{"formula": "CrTa3C2", "sg": "P63/mmc", "xc": "DFT (PBE)", "volume per atom [Å^3/atom]": 12.7}
{"formula": "hafnium titanate (HfTiO4)", "sg": "C2/m", "case": "(001) in-plane biaxial strain of -1.6%", "xc": "rev-vdW-DF2", "hole effective mass (harmonic mean over directions) [m_0]": 1.877}
{"formula": "rock-salt vanadium carbide", "sg": "Fm-3m", "xc": "DFT-LDA", "D_calc [g/cc]": 6.099, "mean nearest-neighbour distance [Å]": 2.046, "a [Å]": 4.093, "average of the 6 shortest interatomic distances from the V site [Å]": 2.046, "measured": "density 5.81 g/cm³ (NaCl type, theoretical (from lattice)), a = 4.182 Å (293 K)"}
{"formula": "SnCdCu2O4", "sg": "P-3m1", "xc": "DFT (PBEsol)", "a [Å]": 3.411, "c [Å]": 11.49, "D_calc [g/cc]": 6.056, "mean nearest-neighbour distance [Å]": 1.900, "d_min(Sn–first shell) [Å]": 2.215, "longest Sn bond length in the first coordination shell [Å]": 2.215}